DFT results

G₀W₀@r²SCAN predicts that Cu5Te4 (P4mm) (start: r²SCAN) has a hot-electron lifetime at 2 eV (G0W0) of 11.6 fs, a mean free path for inelastic scattering of 2 eV electrons at the G0W0 level of 6.8 nm, a hot-hole lifetime at 2 eV (G0W0) of 4.4 fs, a hot-hole inelastic mean free path λh at 2 eV from one-shot GW of 0.8 nm and a mean free path for inelastic scattering of 5 eV electrons at the G0W0 level of 1.4 nm.